Calculated properties

At the r²SCAN+rVV10 level, Mg3Zn12GeF32 (C2) shows a hole self-trapping energy of 1.69 eV and a depth of the self-trapped hole's level of 3.22 eV.
At the r²SCAN+rVV10 level, strontium iodide (P-3m1) shows a hole self-trapping energy of 0.13 eV and a depth of the self-trapped hole's level of 1.20 eV.
According to DFT (r2SCAN), CaGeN$_2$ (I-42d) (remark: no self-trapped carrier was found) has a hole self-trapping energy of 0.00 eV.
According to DFT (r2SCAN), lead selenate (I4$_1$/a) has a hole self-trapping energy of 0.25 eV and a depth of the self-trapped hole's level of 1.45 eV.
According to r²SCAN+rVV10, Cs$_6$ICl$_5$ (P4/mmm) has a hole self-trapping energy of 0.53 eV, a depth of the self-trapped hole's level of 1.54 eV and a hole hopping barrier of 0.05 eV.
According to DFT (r2SCAN), Ga2Ti2O7 (C2/c) has a hole self-trapping energy of 0.72 eV and a depth of the self-trapped hole's level of 2.16 eV.
At the r²SCAN+rVV10 level, vacancy-ordered double perovskite rubidium hexachlorozirconate (Fm-3m) shows a hole self-trapping energy of 0.84 eV and a depth of the self-trapped hole's level of 2.59 eV.
According to DFT (r2SCAN), Li2CdGeS4 (I-4) has a hole self-trapping energy of 0.22 eV and a depth of the self-trapped hole's level of 1.12 eV.
According to r²SCAN+rVV10, elpasolite cesium sodium indium chloride has a hole self-trapping energy of 0.82 eV and a depth of the self-trapped hole's level of 2.54 eV.
At the r²SCAN+rVV10 level, K$_2$MoO(O$_2$)F$_4$ (Cmc2$_1$) shows a hole self-trapping energy of 1.46 eV and a depth of the self-trapped hole's level of 3.04 eV.
According to DFT (r2SCAN), Rb$_4$Ba$_4$TiNb$_2$WO$_{15}$(O$_2$) (P1) has a hole self-trapping energy of 1.29 eV and a depth of the self-trapped hole's level of 2.59 eV.
According to DFT (r2SCAN), Na$_3$Ge$_3$SbSi$_2$O$_{14}$ (P321) has a hole self-trapping energy of 1.45 eV and a depth of the self-trapped hole's level of 2.98 eV.
At the r²SCAN+rVV10 level, NaHTeOF6 (P1) shows a hole self-trapping energy of 1.90 eV and a depth of the self-trapped hole's level of 3.86 eV.
At the r²SCAN+rVV10 level, anorpiment (arsenic trisulfide) (P-1) (remark: no self-trapped carrier was found) shows a hole self-trapping energy of 0.00 eV.
According to r²SCAN+rVV10, 6H-RbMgCl3 (P63/mmc) has a hole self-trapping energy of 0.89 eV and a depth of the self-trapped hole's level of 2.75 eV.
According to DFT (r2SCAN), Ca5La2Ti8O24 (Pm) has a hole self-trapping energy of 0.72 eV and a depth of the self-trapped hole's level of 1.76 eV.
At the r²SCAN+rVV10 level, Mg$_5$O$_4$Te (Cmcm) shows a hole self-trapping energy of 0.36 eV and a depth of the self-trapped hole's level of 1.19 eV.
At the DFT (r2SCAN) level, ordered Cs$_{1.5}$Li$_{0.5}$Ge$_2$O$_5$ (P-42$_1$m) shows a hole self-trapping energy of 0.94 eV and a depth of the self-trapped hole's level of 2.15 eV.
At the DFT (r2SCAN) level, ordered Mg$_{0.9375}$Zn$_{0.0625}$S (Im-3m) (remark: no self-trapped carrier was found) shows a hole self-trapping energy of 0.00 eV.
At the DFT (r2SCAN) level, Ca$_4$Al$_6$O$_{12}$(O$_2$) (Fmm2) shows a hole self-trapping energy of 1.46 eV, a depth of the self-trapped hole's level of 2.94 eV and a depth of the level of a hole self-trapped on O of 2.94 eV.
At the DFT (r2SCAN) level, MgWO4 (P-43m) shows a hole self-trapping energy of 0.40 eV and a depth of the self-trapped hole's level of 1.58 eV.
According to DFT (r2SCAN), scheelite-type BaMoO4 (I41/a) has a hole self-trapping energy of 0.67 eV and a depth of the self-trapped hole's level of 2.07 eV.
At the DFT (r2SCAN) level, holmium aluminate perovskite shows a hole self-trapping energy of 0.47 eV and a depth of the self-trapped hole's level of 1.73 eV.
According to DFT (r2SCAN), LiCu$_4$Mg$_5$(SO$_4$)$_5$F$_5$ (P-1) has a hole self-trapping energy of 1.39 eV and a depth of the self-trapped hole's level of 2.79 eV.
According to DFT (r2SCAN), potassium tetrachlorostannate(II) (Cc) has a hole self-trapping energy of 1.31 eV and a depth of the self-trapped hole's level of 2.89 eV.
According to DFT (r2SCAN), RbCuSc2Zr2F16 (P-1, No. 2) has a hole self-trapping energy of 1.15 eV and a depth of the self-trapped hole's level of 2.37 eV.
At the DFT (r2SCAN) level, Al$_3$H$_4$F$_5$ (C2/c) shows a hole self-trapping energy of 1.19 eV and a depth of the self-trapped hole's level of 3.90 eV.
At the r²SCAN+rVV10 level, SrO$_2$·8H$_2$O (P2/c) shows a hole self-trapping energy of 1.71 eV and a depth of the self-trapped hole's level of 3.54 eV.
At the r²SCAN+rVV10 level, Ba$_2$SiSe$_4$ (Pnma) shows a hole self-trapping energy of 0.22 eV and a depth of the self-trapped hole's level of 1.31 eV.
According to DFT (r2SCAN), zircon scandium vanadate has a hole self-trapping energy of 0.23 eV and a depth of the self-trapped hole's level of 0.85 eV.
According to DFT (r2SCAN), Zn$_2$(NH$_2$)F$_3$ (Pmn2$_1$) has a hole self-trapping energy of 1.05 eV and a depth of the self-trapped hole's level of 2.32 eV.
At the DFT (r2SCAN) level, pyrochlore yttrium hafnate (Fd-3m) shows a hole self-trapping energy of 0.60 eV and a depth of the self-trapped hole's level of 1.96 eV.